Simulation summary

| Compound | Symmetry | System | Theory | Remark | Result |
|---|---|---|---|---|---|
| bare β-Ga2O3(010) | - | Hf atom (bonded to 3 N and C, and to 2 O of the surface) of intact adsorbed HfCp(NMe2)3, coverage 0.73 per nm² | PBEsol ΔSCF on r2SCAN+rVV10 geometries | its lab check passed, but had no case like this; the surface is metastable, as it has a lower form; partly dissociated, with a bond stretched by over 18%; its calibration, in a metal, may not carry over; a bond of the surface opens; less sure for a transition metal in a compound | binding energy E_b of the hafnium 4f7/2 level with respect to the vacuum level of the surface without adsorbates (calibrated to one measured line) 22.16 eV |
| bare Ru(10-10) | - | ordered monolayer of the carboxylic acid C9H18O2 (R-COOH → RCOO* + ½ H2, R = octyl), 3.49 molecules per nm², 2 per cell | rev-vdW-DF2 | not checked against measurements | energy of reaction per attached molecule starting from the unfunctionalised substrate and the gas (negative if downhill) -2.37 eV; ΔE_rxn per unit area (vs uncoated surface + gas, negative if exothermic) -8.3 eV/nm²; work function of the surface without the monolayer 5.03 eV |
| a-InZnO (In:Zn = 1:3) | - | Zn atom (bonded to 4 O; 2.12 Å from the defect) at an O vacancy (charge 0; the missing O was bonded to 4 Zn; nearest metals Zn at 1.6 Å, Zn at 1.8 Å, Zn at 1.9 Å, Zn at 2.1 Å and Zn at 3.5 Å) | r²SCAN | not checked against measurements; a learned potential made the glass; with the core hole its sign may differ | initial-state contribution to the Zn 1s binding energy shift from the average over Zn atoms in the defect-free film 0.49 eV; initial-state chemical shift of the Zn 1s XPS binding energy from the same atom's defect-free value 0.66 eV |
| bare, unpassivated (101) surface of the anatase polymorph of TiO₂ | - | surface Ti atom (bonded to 5 O, and to N of the adsorbate; 0.7 Å below the adsorbate-free surface's top heavy atom) beside intact adsorbed NH3, coverage 0.86 per nm² | r2SCAN ΔSCF on r2SCAN+rVV10 geometries | less sure for a transition metal in a compound | ΔE_B(Ti 2p3/2) relative to the substrate line 0.03 eV; Ti 2p3/2 CLS in the initial-state approximation, relative to the substrate peak -0.17 eV; final-state contribution to the Ti 2p3/2 core-level shift relative to the substrate peak 0.20 eV |
| pristine CoSi₂(111) slab with Si-Co-Si trilayer termination after Cl adsorption at 16.4 per nm² | - | reaction HCl(g) → Cl(surface) + 1/2 H2(g), 1.10 nm² cell | rev-vdW-DF2//r2SCAN+rVV10 | not checked against measurements; a rebuilt layer, which a real surface needn't reach; r2SCAN+rVV10's magnetism here may be an artefact | mean ΔE_rxn from zero up to this coverage -0.66 eV |
| AlN | - | molybdenum incorporated on the aluminum sublattice, charge +1, spin 1, about C3v symmetry, nucleus: N with 4 Al at 1.87 to 1.90 Å, 4.27 Å from the atom with the most spin, mean of 6 alike | HSE | - | ¹⁴N A-tensor eigenvalue of smallest magnitude 0.26 MHz; ¹⁴N HFC principal value A_ii (second largest in magnitude) 0.28 MHz; principal ¹⁴N hyperfine coupling constant of largest magnitude 0.57 MHz; core spin-polarisation contribution to the ¹⁴N Fermi contact term -0.03 MHz |
| ordered Hf₀.₅Zr₀.₅O₂ | Pc | scandium incorporated on the hafnium sublattice adjacent to tungsten incorporated on the hafnium sublattice, polar orthorhombic phase, Hf and Zr in alternate (001) planes, charge 0, spin 1/2, about C1 symmetry, nucleus: W with 7 O at 1.94 to 2.23 Å, part of the defect and with the most spin | PBEsol on HSE06 geometries | transition-metal guests' couplings missed their lab check; the orbital term is left out, and may be large; the isotropic part lacks core polarization | dipolar hyperfine constant T(¹⁸³W) (A∥ = A_iso + 2T) -33.2 MHz |
| Si₀.₅Ge₀.₅(100) with OH and H coadsorbed at the Si and Ge sites, respectively, of every dimer, on alternate sides of the row | - | C atom (in C2H5; bonded to 3 H and C) of reacted AlEt3 (split into C4H11AlO (with OH from the slab, with no bond to the surface) and C2H5 (on Si)), coverage 0.82 per nm² | r2SCAN ΔSCF on r2SCAN+rVV10 geometries | its lab check passed, but had no case like this; one random arrangement of the alloy; other products may be lower | binding energy E_b of the carbon 1s level with respect to the vacuum level of the surface without adsorbates (calibrated to one measured line) 289.14 eV |